wurtzite AlN (P63mc), Sc on Al's site next to interstitial N, charge +1, spin 1, about Cs symmetry, nucleus: N with 4 Al at 1.84 to 1.91 Å, 2.72 Å from the atom with the most spin, mean of 2 alike; PBEsol on HSE06 geometries; ¹⁴N isotropic hyperfine coupling constant: 2.77 MHz; axial part b of the ¹⁴N hyperfine interaction (A∥ = a_iso + 2b): 1.04 MHz; CQ(¹⁴N): -0.50 MHz; local spin population from Voronoi analysis: 0.037 electrons